First-principles data

- Cs2ZnSn (Cmcm): HSE06 hybrid DFT max. Γ phonon freq. (computed cell) 226.4 cm^-1
- PbSn4S2Se3 (Imm2): r2SCAN meta-GGA max. Γ phonon freq. (computed cell) 206.6 cm^-1
- CdF2 (P42/mnm): r2SCAN meta-GGA max. Γ phonon freq. (computed cell) 464.4 cm^-1
- TaLiNa2SSe3 (Cm): r2SCAN meta-GGA max. Γ phonon freq. (computed cell) 434.6 cm^-1, mixing enthalpy with respect to R3m Li3TaSSe3 and R3m Na3TaSSe3 -3.277 meV per atom